DFT results

At the r2SCAN + Kubo-Greenwood on PBEsol geometries level, randomly placed Ti vacancies in TiSi2 (Fddd) (6.2 per 100 lattice sites, or 19% of the Ti sites, atoms at rest, averaged over directions) (remark: not checked against measurements) shows a ρ_res of 115 μΩ·cm and a specific residual resistivity of the defects ρ_0/c of 19 μΩ cm per % of sites.
According to r2SCAN + Kubo-Greenwood on PBEsol geometries, randomly placed interstitial O atoms in Al (Fm-3m) (12.0 per 100 lattice sites, atoms at rest, averaged over directions) (remark: not checked against measurements) has a ρ_res of 36.1 μΩ·cm and a specific residual resistivity of the defects ρ_0/c of 3.0 μΩ cm per % of sites.
At the r2SCAN + Kubo-Greenwood on PBEsol geometries level, random vacancies on the Ru sublattice of Al₃Ru₂ (I4/mmm, tetragonal) (mean over directions with stationary atoms, defect-to-lattice-site ratio 6.0:100, or 15% of the ruthenium positions) (remark: not checked against measurements) shows a ρ_res of 117 μΩ·cm and a specific residual resistivity of the defects ρ_0/c of 20 μΩ cm per % of sites.
According to r2SCAN + Kubo-Greenwood on PBEsol geometries, randomly placed Rh atoms on Al sites in RhAl (Pm-3m) (2.8 per 100 lattice sites, or 6% of the Al sites, atoms at rest, averaged over directions) (remark: not checked against measurements; the extrapolation to zero broadening is over 20% unsure) has a ρ_res of 122 μΩ·cm and a specific residual resistivity of the defects ρ_0/c of 43 μΩ cm per % of sites.
At the LDA + Kubo-Greenwood on PBEsol geometries level, randomly placed interstitial H atoms in NiAl (Pm-3m) (2.8 per 100 lattice sites, atoms at rest, averaged over directions) (remark: not checked against measurements) shows a ρ_res of 4.3 μΩ·cm and a specific residual resistivity of the defects ρ_0/c of 1.5 μΩ cm per % of sites.
According to r2SCAN + Kubo-Greenwood on PBEsol geometries, amorphous Ir20Al80 (melt-quenched, atoms at rest) (remark: this method missed its lab check on glasses; a learned potential made the glass) has an electrical resistivity in the T → 0 limit of 176 μΩ·cm.
At the PBEsol + Kubo-Greenwood level, amorphous Ti36Al54C10 (melt-quenched, atoms at rest) (remark: the same calculation in r2SCAN missed its lab check on glasses; some light atoms bonded to each other; a learned potential made the glass) shows an electrical resistivity in the T → 0 limit of 186 μΩ·cm.
According to r2SCAN + Kubo-Greenwood on PBEsol geometries, randomly distributed O interstitials in WSi₂ (I4/mmm, tetragonal) (12.2 defects per 100 lattice sites, static lattice, directionally averaged) (remark: not checked against measurements; the true value may be far higher, owing to localization; the host has few or slow carriers, so it may be off severalfold) has a ρ_res of 797 μΩ·cm and a specific residual resistivity of the defects ρ_0/c of 65 μΩ cm per % of sites.